DFT results

Compound, Space group, Theory, Inelastic mean free path (IMFP) of 5 eV electrons from G₀W₀ [nm], G0W0 hole lifetime at 2 eV [fs], Hole IMFP at 2 eV (G0W0) [nm]
hexagonal germanium ditelluride, "P6_3/mmc, hexagonal", G0W0@r²SCAN, 1.0, 2.1, 1.0